DFT results

According to PET-OMat-S (machine-learned potential), the (110) facet of delta-TiN (7.5 Å thick film) has an E$_{surf}$ of 2.67 J m⁻².
At the PBE level, the (110) facet of OsRuAs$_{4}$ in P2/m (5.3 Å thick film) shows an E$_{surf}$ of 0.73 J m⁻².
At the PBEsol level, the (100) facet of PtNi$_{6}$ in C2/m (10.0 Å thick film) shows an E$_{surf}$ of 2.70 J m⁻².
According to PET-OMAD-S (machine-learned potential), the (100) facet of In$_{3}$Ga$_{2}$PAs$_{4}$ in Imm2 (8.4 Å thick film) has an E$_{surf}$ of 0.56 J m⁻².
At the PBEsol level, the (101) surface of Zr2Fe in I4/mcm (10.4 Å film) shows an E$_{surf}$ of 2.03 J m⁻².
At the SevenNet-l3i5 (machine-learned potential) level, the (110) facet of zinc-blende TiC in F$\bar{4}$3m (10.0 Å thick film) shows an E$_{surf}$ of 1.75 J m⁻². Experimentally, TiC (Fm-3m) has a mean surface energy of 1.19 J/m² (face).
At the r2SCAN level, the (11$\bar{2}$0) facet of CoCu in P$\bar{6}$m2 (4.9 Å thick film) (remark: doubtful: it includes the strain energy of another functional's geometry) shows an E$_{surf}$ of 2.18 J m⁻².
According to rev-vdW-DF2, the (110) facet of HfTiN$_{2}$ in P4/mmm (4.4 Å thick film) has an E$_{surf}$ of 1.77 J m⁻².
At the PBEsol+D3(BJ) level, the (0001) facet of low quartz (SiO$_{2}$) (5.5 Å thick film) (remark: doubtful: it includes the strain energy of another functional's geometry) shows an E$_{surf}$ of 2.39 J m⁻². As measured, SiO2 (quartz, P3121) has a mean surface energy of 0.78 J/m² (powder).
At the RPBE level, the (110) facet of rock-salt CsF (4.3 Å thick film) (remark: doubtful: it includes the strain energy of another functional's geometry) shows an E$_{surf}$ of 0.11 J m⁻².
At the MACE-MPA-0 (machine-learned potential) level, the (001) surface of rutile VO2 in P42/mnm (5.7 Å film) shows an E$_{surf}$ of 1.13 J m⁻².
At the PBEsol level, the (11$\bar{2}$0) facet of CoNiSi$_{4}$ in R$\bar{3}$m (7.5 Å thick film) shows an E$_{surf}$ of 1.77 J m⁻².
At the MACE-MPA-0 (machine-learned potential) level, the (010) facet of Sc$_{5}$InN$_{6}$ in Cmmm (13.7 Å thick film) shows an E$_{surf}$ of 1.39 J m⁻².
At the PBE level, the (010) facet of SnSiO$_{4}$ in Cmmm (9.8 Å thick film) shows an E$_{surf}$ of 1.15 J m⁻².
At the PBE level, the (100) facet of TiVO$_{4}$ in Cmmm (13.0 Å thick film) shows an E$_{surf}$ of 0.21 J m⁻².
According to SevenNet-l3i5 (machine-learned potential), the (110) facet of rock-salt PbSe in Fm$\bar{3}$m (6.5 Å thick film) has an E$_{surf}$ of 0.49 J m⁻².
According to PBE, the (110) surface of NbP in I41md (4.7 Å film) has an E$_{surf}$ of 1.99 J m⁻².
At the LDA level, the (110) facet of Na$_{2}$PtH$_{6}$ in Fm$\bar{3}$m (7.7 Å thick film) (remark: doubtful: it includes the strain energy of another functional's geometry) shows an E$_{surf}$ of 0.34 J m⁻².
According to LDA, the (0001) facet of β-WSi$_{2}$ (13.3 Å thick film) (remark: doubtful: it includes the strain energy of another functional's geometry) has an E$_{surf}$ of 2.33 J m⁻².
At the PBEsol level, the (111) facet of fcc Al (7.0 Å thick film) shows an E$_{surf}$ of 0.93 J m⁻². Measurements on Al (Fm-3m) find a mean surface energy of 1.1 J/m² (300 K, approximate).
According to MACE-MPA-0 (machine-learned potential), the (010) facet of CdSb in Pbca (8.3 Å thick film) has an E$_{surf}$ of 0.33 J m⁻².
At the LAK level, the (11-20) surface of delafossite AgInO2 in R-3m (4.9 Å film) (remark: doubtful: it includes the strain energy of another functional's geometry) shows an E$_{surf}$ of 1.08 J m⁻².
According to SCAN, the (001) facet of rock-salt SnSe (12.0 Å thick film) has an E$_{surf}$ of 0.11 J m⁻².
According to r2SCAN, the (101) facet of gamma TiAl (9.2 Å thick film) has an E$_{surf}$ of 1.87 J m⁻².